formula; case; method; remark; ¹⁷O quadrupole coupling constant (C_Q) [MHz]; asymmetry parameter of the nuclear quadrupole interaction
underdense amorphous InGaZnO4 of density 5.53 g/cm³; "O atom (bonded to 2 In and 1 Zn; 3.66 Å from the defect) at an O vacancy (charge +2; the missing O was bonded to 1 Ga and 3 Zn; nearest metals Ga at 2.3 Å, Zn at 2.6 Å, Zn at 3.1 Å, Zn at 3.5 Å and Ga at 3.6 Å)"; r²SCAN; "such values missed their lab check; a learned potential made the glass"; 3.02; 0.31